DFT results

* non-crystalline SiO2 carrying 4.1 OH per nm² of surface, C atom (in C5H13O2Si; bonded to 2 H, C and Si) of the adsorbed product of the step O-H* + Si(nPr)(OMe)3 → O-Si(nPr)(OMe)2* + MeOH, at a coverage of 0.69/nm²: HSE06 ΔSCF on r²SCAN+rVV10 geometries (remark: not checked against measurements; one small patch, and a learned potential made the glass; the surface is metastable, as it has a lower form; the product may have lower forms) core-level C 1s binding-energy shift (relative to C bonded to 2 H, C and Si in gaseous Si(nPr)(OMe)3) 0.61 eV